First-principles data

Br<sub>2</sub>CaClPb<sub>2</sub>Sb (space group P4/mmm, no. 123) by PBEsol → elastic tensor component C<sub>33</sub> 76.71 GPa, elastic tensor component C<sub>44</sub> 8.58 GPa, Voigt-Reuss-Hill Poisson ratio ν<sub>VRH</sub> 0.325, aggregate compressional wave velocity V<sub>P</sub> 3.116 km s⁻¹, transverse elastic wave velocity in the polycrystal 1.586 km s⁻¹, Debye temperature from elastic constants 165.2 K
In<sub>5</sub>PdZr (space group P4/mmm, no. 123) by HSE06 → calculated energy band gap 0.00 eV
BeCd<sub>3</sub>Se<sub>4</sub> (space group R3m, no. 160) by HSE06 → calculated energy band gap 1.78 eV
Sb4Se3 (space group R-3m) by HSE06+D3(BJ) → volume per atom 26.4 Å^3/atom